trigonal ordered Cd0.25Zn0.75S in P3m1, under biaxial strain of +2% in the (0001) plane by DFT-PBEsol → directional harmonic mean hole mass ⟨1/m_h*⟩⁻¹ 0.446 m0, E_strain 6.297 meV atom⁻¹, mean in-plane stress σ_∥ (positive = tensile) 2.538 GPa